We ran r2SCAN+rVV10 on BaB₂C₂ in #140 and found that its calculated band gap is 0.09 eV.
We ran HSE on chromium(II) orthosilicate in #70 and found that its calculated band gap is 3.94 eV.
When YAsS in #62 is calculated with r²SCAN, the calculated band gap is 0.48 eV.
When LiAg₂VO₄ in #31 is calculated with r²SCAN, the calculated band gap is 1.86 eV.